First-principles data

tetragonal Sc2MnGe2 in P4/mbm was studied in DFT (r2SCAN) (remark: not the ground state), where its formation enthalpy equals -0.76 eV/atom.

Within r2SCAN+rVV10, a two-dimensional structure of monoclinic As2Se3 in C2/m (1-layer slab) (remark: doubtful: it includes the strain energy of another functional's geometry) is found to have a formation enthalpy of -0.04 eV/atom.